First-principles data

We ran r2SCAN meta-GGA on monoclinic Mo$_5$Ru$_8$Co (space group Cm) and found that its length of lattice vector a is 22.65 Å, its b-axis lattice constant is 2.720 Å and its lattice parameter c is 6.397 Å.
We ran r2SCAN meta-GGA on hexagonal Sc$_3$RuCo$_2$Sn$_3$ (space group P$\bar{6}$2m) and found that its length of lattice vector a is 7.422 Å and its lattice parameter c is 3.408 Å.